Simulation summary

Within transition-state theory on r²SCAN+rVV10, H2O adsorbed on a full inhibitor layer of pivalic acid (bound by tBuCOOH + NH2* → C5H9O2* + NH3; 3.4 per nm²) on a-Si3N4 with 4.3 NH2/nm² and 4.3 NH/nm² (1.16 nm² surface unit cell) (remark: this method missed its lab check on layers' densities and losses; one patch of a glass that a learned potential made; the slab has a lower form) is found to have an Arrhenius parameter E_a of molecular desorption at 250 °C of 0.35 eV, a log₁₀ of the Arrhenius prefactor for desorption of the intact molecule, in s⁻¹, at 250 °C of 16.2, a log10 of the rate constant for non-dissociative desorption in s⁻¹ at 150 °C of 12.0 and a log10 of the rate constant for non-dissociative desorption in s⁻¹ at 250 °C of 12.8.
Bis(cyclopentadienyl)ruthenium adsorbed on a full inhibitor layer of butanal (bound by butanal → C4H7O* + ½ H2; 3.8 per nm²) on pristine Ru(0001) (1.57 nm² surface unit cell) was studied in transition-state theory on r²SCAN+rVV10 (remark: not checked against measurements; with estimated vibrations), where its Arrhenius parameter E_a of molecular desorption at 250 °C equals 0.61 eV, its log₁₀ of the Arrhenius prefactor for desorption of the intact molecule, in s⁻¹, at 250 °C equals 16.3, its log10 of the rate constant for non-dissociative desorption in s⁻¹ at 150 °C equals 9.0, its log10 of the rate constant for non-dissociative desorption in s⁻¹ at 250 °C equals 10.4 and its log10 of the rate constant for non-dissociative desorption in s⁻¹ at 350 °C equals 11.4.
MoOF4 adsorbed on a full inhibitor layer of acetic acid (bound by AcOH → C2H3O2* + ½ H2; 7.4 per nm²) on pristine W(110) (1.48 nm² surface unit cell) was studied in transition-state theory on optB88-vdW//r²SCAN+rVV10 (remark: not checked against measurements; each molecule is taken to wait as the bound ion; the adsorbed precursor is ionized, so this holds only at about one per cell; with estimated vibrations), where its Arrhenius parameter E_a of molecular desorption at 400 °C equals 1.28 eV, its log10 of the rate constant for non-dissociative desorption in s⁻¹ at 250 °C equals 3.6, its log10 of the rate constant for non-dissociative desorption in s⁻¹ at 400 °C equals 6.3 and its log10 of the rate constant for non-dissociative desorption in s⁻¹ at 550 °C equals 8.1.
Within transition-state theory on optB88-vdW//r²SCAN+rVV10, tricarbonyl(trimethylenemethane)ruthenium adsorbed on a full inhibitor layer of benzoic acid (bound by PhCOOH + OH* → C7H5O2* + H2O; 0.7 per nm²) on SiOCH, modeled as methylated amorphous SiO2 with 2.8 Si-CH3 and 1.4 OH per nm² (1.45 nm² surface unit cell) (remark: not checked against measurements; one patch of a glass that a learned potential made; the slab may have a lower form; with estimated vibrations) is found to have an Arrhenius parameter E_a of molecular desorption at 250 °C of 0.69 eV, a log10 of the rate constant for non-dissociative desorption in s⁻¹ at 150 °C of 9.3, a log10 of the rate constant for non-dissociative desorption in s⁻¹ at 250 °C of 10.9 and a log10 of the rate constant for non-dissociative desorption in s⁻¹ at 350 °C of 12.0.
Bis(tert-butylimido)bis(dimethylamido)molybdenum adsorbed on a full inhibitor layer of bis(dimethylamino)dimethylsilane (bound by SiMe2(NMe2)2 + H* → SiC4H12N* + C2H7N; 1.8 per nm²), less one molecule per cell, on amorphous Al2O3 with 7.2 OH per nm² (1.11 nm² cell) was studied in transition-state theory on HSE06-D3(BJ)//r²SCAN+rVV10 (remark: not checked against measurements; crowded by its periodic images; it binds more strongly between the inhibitors; one patch of a glass that a learned potential made; rates may be too high at low temperature; the slab has a lower form; with estimated vibrations), where its Arrhenius parameter E_a of molecular desorption at 250 °C equals 1.25 eV, its log10 of the rate constant for non-dissociative desorption in s⁻¹ at 150 °C equals 4.8, its log10 of the rate constant for non-dissociative desorption in s⁻¹ at 250 °C equals 7.7 and its log10 of the rate constant for non-dissociative desorption in s⁻¹ at 350 °C equals 9.6.
Within transition-state theory on r²SCAN+rVV10, H2O adsorbed on a full inhibitor layer of acetic acid (bound by AcOH + OH* → C2H3O2* + H2O; 4.1 per nm²) on amorphous TiO2 with 4.1 OH per nm² (1.46 nm² cell) (remark: this method missed its lab check on layers' densities and losses; includes a rearrangement of the surface; one patch of a glass that a learned potential made) is found to have an Arrhenius parameter E_a of molecular desorption at 250 °C of 0.67 eV, a log₁₀ of the Arrhenius prefactor for desorption of the intact molecule, in s⁻¹, at 250 °C of 17.4, a log10 of the rate constant for non-dissociative desorption in s⁻¹ at 150 °C of 9.4, a log10 of the rate constant for non-dissociative desorption in s⁻¹ at 250 °C of 10.9, a log10 of the rate constant for non-dissociative desorption in s⁻¹ at 350 °C of 11.9 and a log10 of the rate constant for non-dissociative desorption in s⁻¹ at 450 °C of 12.7.
Bis(tert-butylimido)bis(dimethylamido)molybdenum adsorbed on clean TiN (100) facet (1.78 nm² surface unit cell) was studied in transition-state theory on optB88-vdW//r²SCAN+rVV10 (remark: not checked against measurements), where its Arrhenius parameter E_a of molecular desorption at 250 °C equals 3.86 eV, its log10 of the rate constant for non-dissociative desorption in s⁻¹ at 150 °C equals -21.3, its log10 of the rate constant for non-dissociative desorption in s⁻¹ at 250 °C equals -12.5, its log10 of the rate constant for non-dissociative desorption in s⁻¹ at 350 °C equals -6.5 and its log10 of the rate constant for non-dissociative desorption in s⁻¹ at 450 °C equals -2.2.
Within transition-state theory on r²SCAN+rVV10, tricarbonyl(1,3-cyclohexadiene)ruthenium adsorbed on bare Mo(110) (1.12 nm² cell) is found to have an Arrhenius parameter E_a of molecular desorption at 250 °C of 5.64 eV, a log₁₀ of the Arrhenius prefactor for desorption of the intact molecule, in s⁻¹, at 250 °C of 21.4, a log10 of the rate constant for non-dissociative desorption in s⁻¹ at 150 °C of -45.8, a log10 of the rate constant for non-dissociative desorption in s⁻¹ at 250 °C of -33.0, a log10 of the rate constant for non-dissociative desorption in s⁻¹ at 350 °C of -24.3 and a log10 of the rate constant for non-dissociative desorption in s⁻¹ at 450 °C of -18.0.